DFT results

Task: estimate the rev-vdW-DF2 result for one I atom filling a monovacancy 2.2 Å beneath the Ta(110) surface (remark: this method missed its lab check on pure metals).
Answer: substitution energy (I taken from gaseous HI minus ½ H2, Ta returned to solid Ta) 2.29 eV and segregation energy (from the like site 4.6 Å deep, negative if this site is favored) 0.63 eV